DFT results

separation of gas-phase In(NH$_{3}$) into neutral In and NH$_{3}$ fragments; CCSD(T)//ωB97X-D3(BJ) (remark: not checked against measurements); bond dissociation energy at 0 K: 0.23 eV
gas-phase dissociation Hf(NEtMe)2 → Hf(NEtMe) + NEtMe; r2SCAN-D4//ωB97X-D3(BJ) (remark: not checked against measurements); bond dissociation energy at 0 K: 3.54 eV
the gas-phase dissociation P(SH)3 → P(SH)2 + SH; PBE0-D3(BJ)//ωB97X-D3(BJ) (remark: not checked against measurements); bond dissociation energy at 0 K: 2.57 eV
reaction FeCl(CO)(g) → Fe(CO)(g) + Cl(g); ωB97M-V//ωB97X-D3(BJ) (remark: not checked against measurements; a ground state's spin is unsure); bond dissociation energy at 0 K: 4.98 eV
gas-phase dissociation TeH(NHMe) → Te(NHMe) + H; ωB97M-V//ωB97X-D3(BJ) (remark: not checked against measurements); bond dissociation energy at 0 K: 2.54 eV
gas-phase dissociation Mo(cod)(CO) → Mo(CO) + cod, cod: 1,5-cyclooctadiene; r2SCAN-D4//ωB97X-D3(BJ) (remark: not checked against measurements); bond dissociation energy at 0 K: 2.82 eV
the gas-phase dissociation La(OMe) → La + OCH3; ωB97M-V//ωB97X-D3(BJ) (remark: not checked against measurements; an atom's spin-orbit lowering may be too small); bond dissociation energy at 0 K: 4.91 eV
reaction SiBrI$_{2}$(g) → SiI$_{2}$(g) + Br(g); r2SCAN-D4//ωB97X-D3(BJ) (remark: not checked against measurements); bond dissociation energy at 0 K: 2.55 eV
the gas-phase dissociation GaCl2(NH3) → GaCl2 + NH3; CCSD(T)//ωB97X-D3(BJ) (remark: not checked against measurements); bond dissociation energy at 0 K: 0.94 eV
gas-phase dissociation Si(allyl)H3 → SiH3 + allyl; ωB97M-V//ωB97X-D3(BJ) (remark: not checked against measurements); bond dissociation energy at 0 K: 3.10 eV
reaction ZrCl$_{3}$(OCH$_{2}$CF$_{3}$)(g) → ZrCl$_{2}$(OCH$_{2}$CF$_{3}$)(g) + Cl(g); B2GP-PLYP-D3(BJ)//ωB97X-D3(BJ) (remark: not checked against measurements); bond dissociation energy at 0 K: 5.01 eV
reaction CF$_{3}$CF=CHF(g) → CF$_{3}$CFCF(g) + H(g), parent molecule: (Z)-1,2,3,3,3-pentafluoropropene; PBE0-D3(BJ)//ωB97X-D3(BJ) (remark: not checked against measurements); bond dissociation energy at 0 K: 4.79 eV